Calculated properties

Calculations on Rb₂Lu₂HfO₆ (C2/m) with r2SCAN+rVV10 yield a formation energy of -3.2 eV per atom.

With r²SCAN, we obtain for ScNbBeSi (Amm2) a formation energy of -0.5 eV per atom.

Calculations on TaMoTe₄ (Pmn2₁) with r2SCAN+rVV10 yield a formation energy of -0.4 eV per atom.

Calculations on YZn3P3 (P63/mmc) with r²SCAN yield a formation energy of -0.8 eV per atom.